formula, space group, case, method, remark, Marcus capture barrier (hole capture at charge -1) [eV]
bixbyite In2O3, Ia-3, "complex of an In monovacancy and an O monovacancy (VIn–VO), In site with 6 O ligands, mean bond length 2.19 Å, net spin moment 1 μB when the charge is 0 and 0 μB when it is -1", HISS, "one charge is never the lowest (negative U); the host also self-traps holes; such barriers missed their lab check, and real ones can be far lower", 0.08